DFT results

Formula & Space group & System & expt. & Theory & Remark & Result \\
\hline
nickeline (NiAs) & P63/mmc & at 2.5 GPa & - & PET-OMat-S (machine-learned potential) & - & lowest q = 0 optical phonon frequency ν_opt (minus sign if imaginary) 130.7 cm⁻¹ \\
CuCrO2 & C2/m & uniaxial strain ∥ [001]: +1.6% & - & PBEsol & - & net magnetic moment μ 0.00 μB/atom \\
ordered Mg0.5Zn0.5O & Amm2 & - & - & PBE & - & formation energy -2.01 eV per atom \\
ordered In0.5Ga0.5S & R3m & - & - & PBE+D3(BJ) & - & calculated smallest direct gap 0.946 eV \\
CsFe2SiAs & I4mm & (001) biaxial strain, ε = +1% & - & PBEsol & - & average volume per atom 21.0 Å3/atom \\
Ti3Al & P63/mmc & - & formation enthalpy -0.2602 eV/atom (300 K) & LDA & - & formation energy -0.30 eV per atom \\
cubic RbCdF3 & Pm-3m & on the lattice of KCdF3 & - & PBEsol & - & ⟨d_NN⟩ 2.381 Å; ⟨d⟩ from the Rb site to its 12 NNs 3.109 Å \\
Sc8YInN10 & P-1 & - & - & MACE-MPA-0 (machine-learned potential) & without LO-TO splitting & highest-frequency Γ mode without LO–TO splitting 623 cm⁻¹ \\
ordered Rb0.5K0.5Cl & P4/mmm & uniaxial strain ∥ [100]: +0.5% & - & GW (G0W0@PBE) & - & calculated E_gap 7.66 eV \\
ordered LiNb0.5Ta0.5O3 & R3 & - & - & PBEsol & - & mass density 5.753 g/cm^3; ⟨d_NN⟩ 1.948 Å; unit cell dimension a 5.201 Å; length of lattice vector c 14.19 Å; ⟨d⟩ from the Ta site to its 6 NNs 2.001 Å \\
CaBiS2F & P4/nmm & - & - & PBE+D3(BJ) & doubtful & relative permittivity ε_r (electronic contribution, averaged over directions) 12.58; n_avg (long-wavelength limit, mean over directions) 3.547 \\
Nb3NiZn & I4mm & uniaxial strain ∥ [100]: +1.6% & - & PBE & - & density of states within about 0.2 eV of the Fermi energy 0.702 states/eV per atom; strain energy 1.370 meV/atom; stress along the uniaxial loading direction (positive for tension) 1.985 GPa \\
K6ZnS4 & P63mc & uniaxial strain ∥ [11-20]: +0.75% & - & PBEsol & doubtful & hole eff. mass (directional harmonic avg.) 1.350 m_e \\
Se2MoO9 & Cmmm & at p = 9 GPa & - & LDA & - & density of states within about 0.4 eV of the Fermi energy 0.245 states/eV per atom \\
Fe4Co3Ni & P4/mmm & sheared by +3.38% between the [100] and [001] axes & - & PBEsol & - & net magnetic moment μ 2.13 μB/atom \\
CdBe2N2 & P-3m1 & at the lattice parameters of MgBe2N2 & - & LDA & - & hole eff. mass (directional harmonic avg.) 0.556 m_e \\